DFT results

With PBEsol, we obtain for palladium at the Σ13 (431)[-111] symmetric tilt boundary of body-centered cubic Mo (one solute per 1.01 nm² of boundary area) (remark: the same calculation in r2SCAN missed its lab check) a segregation energy from a substitutional site in bulk Mo (negative if bound) (most stable site) of -0.80 eV.
With PBEsol, we obtain for interstitial F at the coincidence interface of RuAl(110) with O-terminated α-quartz SiO2(0001) (one solute atom per 1.26 nm², matched at 10:6 surface cells, rotated by 0°, SiO2 strained by 1.1% and -1%) (remark: the same calculation in r2SCAN missed its lab check; an idealized interface, with no sites tried inside the SiO2; the partner has distorted; the interface was relaxed in a higher electronic state; the conductor would break within itself first; the fracture surfaces are metastable; the bare oxygen-rich face may have a lower form) a Rice-Wang change in the work of separation per solute atom (negative if embrittling) (solute on the RuAl fracture surface) of -1.05 eV.
With DD-RSH-CAM, we obtain for W_i in rhombohedral LaAlO3 (R-3c, rhombohedral) (remark: a lower state may be missing; spin-orbit coupling matters here, and is left out; less sure for a partly filled d or f shell; r2SCAN misplaces the host's 4f levels; an unsure finite-size correction; the host's gap may be too wide; the guest may have taken a host atom's site; this method missed its lab check) a transition level above valence band (+6/+5) of 2.73 eV and a transition level below conduction band (+6/+5) of 3.68 eV.
With transition-state theory with Eckart tunneling on PBE0-D3(BJ)//ωB97X-D3(BJ), we obtain for the gas-phase oxidative addition of CH4 to MoBr4 to form MoH(CH3)Br4 (remark: the same calculation in ωB97M-V missed its lab check on rates; needs a change of spin, so may be far slower; may be far slower at low pressure) a log10 of the rate constant in cm³ molecule⁻¹ s⁻¹ (100 °C, singlet path, high-pressure limit) of -42.3, a log10 of the rate constant in cm³ molecule⁻¹ s⁻¹ (200 °C, singlet path, high-pressure limit) of -36.0, a log10 of the rate constant in cm³ molecule⁻¹ s⁻¹ (300 °C, singlet path, high-pressure limit) of -31.9 and a log10 of the rate constant in cm³ molecule⁻¹ s⁻¹ (400 °C, singlet path, high-pressure limit) of -28.9.
Calculations on one Ar atom in ZrSiO4 in non-crystalline form (at one cell's bottleneck, in a ring of 1 Zr, 6 Si and 7 O atoms, centred 1.68 Å from the nearest atom of the undisturbed glass, closest contact Ar to O 2.60 Å, at the transition state) with r2SCAN+rVV10 (remark: a learned potential made the glass) yield a Bader charge of Ar of -0.01 e, a largest displacement of an atom of the glass of 0.95 Å and a strain energy of the glass of 0.88 eV.
Calculations on Ga grain-boundary diffusion in fcc Rh along the Σ5 (210)[001] symmetric tilt boundary with RPBE (remark: the same calculation in r2SCAN missed its lab check) yield an activation energy including any defect formation (along [001]) of 1.68 eV, an activation energy including any defect formation (along [1-20]) of 2.17 eV, an activation energy in the easiest direction minus the bulk's of -1.46 eV and an activation energy in the easiest direction minus the bulk's, plus the segregation energy of -1.89 eV.
Calculations on a surface Pd atom (bonded to 9 Pd, and to O of the adsorbate; level with the adsorbate-free surface's top heavy atom; one of 6 alike) beside reacted O3 (split into O2 (on Pd) and O (on Pd)) on bare Pd(111) (coverage 0.95 per nm²) with r2SCAN ΔSCF on r2SCAN+rVV10 geometries (remark: other products may be lower) yield a core-level Pd 3d5/2 binding energy (from the Fermi level, calibrated to one measured line) of 335.50 eV, a core-level Pd 3d5/2 binding-energy shift (relative to the substrate's own line) of 0.41 eV, an initial-state part of the Pd 3d5/2 shift (relative to the substrate's own line) of 0.30 eV and a final-state (screening) part of the Pd 3d5/2 shift (relative to the substrate's own line) of 0.11 eV.
Calculations on antimony diffusing by the vacancy mechanism in NbC (Fm-3m, cubic) (on the Nb sublattice, in a pair with one Nb vacancy) with PBEsol on r2SCAN geometries (remark: not checked against measurements; the ideal crystal is unstable in this method) yield a solute-vacancy binding energy (positive if they attract) of 0.07 eV.
With rev-vdW-DF2, we obtain for the reaction MoCl5(g) + 13/3 SiH3Cl(g) → MoSi2(s) + 7/3 SiCl4(g) + 13/2 H2(g) (remark: this method missed its lab check, putting depositions too far uphill) an electronic reaction energy of -5.23 eV, a reaction free energy with each gas at 1 bar (200 °C) of -6.64 eV, a reaction free energy with each gas at 1 bar (300 °C) of -6.89 eV and a reaction free energy with each gas at 1 bar (400 °C) of -7.15 eV.
With DD-RSH-CAM, we obtain for Rh_Mo in 2H-MoSe2 a zero phonon line (hole capture at charge -1) of 0.91 eV, a relaxation energy (hole capture at charge -1) of 0.12 eV, a mean phonon energy (hole capture at charge -1) of 16 meV, a lower bound on the Huang Rhys factor (hole capture at charge -1) of 7.2, a classical barrier to nonradiative capture (hole capture at charge -1) of 1.34 eV and an emission peak if radiative (hole capture at charge -1) of 0.79 eV.
Calculations on polar orthorhombic HfO2 whose cation sites are 12.5% La and 6.25% Si, with 3.12% of the O sites vacant to compensate (stress-free, one SQS (Hf26La4Si2O62), homogeneous switching, polar layers become spacers and spacers become polar) with r2SCAN+rVV10 (remark: not checked against measurements; probably an upper bound) yield a switching barrier of 58.4 meV per formula unit.
With r2SCAN on HSE06 geometries, we obtain for Os_Ti in rutile TiO2 (charge -1, spin 1/2, about C2h symmetry, nucleus: O with 3 Ti at 1.95 to 1.96 Å, 4.09 Å from the atom with the most spin, mean of 4 alike) a quadrupole coupling eQVzz/h of ¹⁷O of 1.36 MHz and a net spin on the atom (in its Voronoi cell) of 0.002 electrons.